{"compound": "gaseous GeCl3(NHMe)", "system": "name: trichloro(methylamino)germane", "method": "ωB97X-D3(BJ)", "shortest Ge-Cl distance (center to ligand) [Å]": 2.119, "longest Ge-Cl distance (center to ligand) [Å]": 2.134, "Ge-N distance [Å]": 1.795, "smallest Cl-Ge-Cl angle [degrees]": 106, "largest Cl-Ge-Cl angle [degrees]": 110, "smallest Cl-Ge-N angle [degrees]": 109}
{"compound": "gaseous GaMe2(OEt)⁺", "system": "doublet, cation of: ethoxodimethylgallium", "method": "ωB97X-D3(BJ)", "Ga-C distance (center to ligand) [Å]": 1.925, "Ga-O distance [Å]": 2.025, "C-Ga-C angle [degrees]": 154, "C-Ga-O angle [degrees]": 103}
{"compound": "Si(OEt)4 adsorbed on hydroxylated hexagonal La2O3(0001), with 10.0 OH per nm²", "system": "coverage 0.83 per nm², intact", "method": "rev-vdW-DF2//r2SCAN+rVV10", "remark": "not checked against measurements; one of several forms of this termination; the surface is metastable, as it has a lower form", "adsorption energy (negative if bound) [eV]": -1.32}
{"compound": "β-Si3N4(0001) with 6.0 × 10¹⁴ cm⁻² OH and 6.0 × 10¹⁴ cm⁻² NH", "system": "HfI4 adsorbed, 1.50 nm² supercell", "method": "transition-state theory on HSE06-D3(BJ)//r2SCAN+rVV10", "remark": "not checked against measurements; includes a surface proton's move; the slab has a lower form", "Arrhenius activation energy of molecular desorption (250 °C) [eV]": 1.87, "log10 of the rate constant of molecular desorption in s⁻¹ (150 °C)": -4.0, "log10 of the rate constant of molecular desorption in s⁻¹ (250 °C)": 0.3, "log10 of the rate constant of molecular desorption in s⁻¹ (350 °C)": 3.2, "log10 of the rate constant of molecular desorption in s⁻¹ (450 °C)": 5.2}
{"compound": "diamond cubic Si", "system": "Fe–B defect pair (Fe_{i}–B_{Si}), charge 0, spin 3/2, about C3v symmetry, nucleus: Si with 4 Si at 2.36 to 2.47 Å and 1 Fe at 2.41 Å, 2.41 Å from the atom with the most spin, mean of 3 alike", "method": "HSE06", "remark": "the isotropic part lacks core polarization", "isotropic ²⁹Si hyperfine coupling a [MHz]": -3.96, "axial ²⁹Si hyperfine coupling b (A∥ = a + 2b) [MHz]": -1.48}
{"compound": "RuCp2 adsorbed on bare GaAs(110)", "system": "associative (non-dissociative) adsorption at 0.74 nm⁻²", "method": "r2SCAN+rVV10", "deformation energy of the surface [eV]": 0.08, "deformation energy of the adsorbate [eV]": 0.04, "interaction energy of the deformed adsorbate and surface [eV]": -0.78, "nonlocal dispersion term of the adsorption energy [eV]": -0.44}
{"compound": "amorphous indium gallium zinc oxide with an atomic ratio of In:Ga:Zn = 1:1:2", "system": "In atom (neighbours O at 2.11, 2.14, 2.16, 2.21, 2.27 and 2.29 Å; nearest metal Zn at 2.85 Å; 3.87 Å from the defect) at interstitial H (charge 0; as H on metal; nearest metals Zn at 1.7 Å, Zn at 2.3 Å, In at 2.7 Å, Ga at 2.7 Å and Zn at 3.0 Å)", "method": "LAK on r2SCAN geometries", "remark": "a learned potential made the glass; the isotropic part lacks core polarization; this form is never the stable one in HSE06", "isotropic ¹¹⁵In hyperfine coupling [MHz]": -31.4, "principal ¹¹⁵In hyperfine value (smallest in size) [MHz]": -29.8, "principal ¹¹⁵In hyperfine value (middle in size) [MHz]": -31.7, "principal ¹¹⁵In hyperfine value (largest in size) [MHz]": -32.5}
{"compound": "amorphous SiO2 with 4.1 OH per nm²", "system": "C atom (in a molecule with no bond to the surface; bonded to 2 H, N and C) of intact adsorbed BuNH2, coverage 0.69 per nm²", "method": "HSE06 ΔSCF on r2SCAN+rVV10 geometries", "remark": "not checked against measurements; one small patch, and a learned potential made the glass; the surface is metastable, as it has a lower form", "core-level C 1s binding-energy shift (relative to C bonded to 2 H, N and C in gaseous BuNH2) [eV]": 0.11}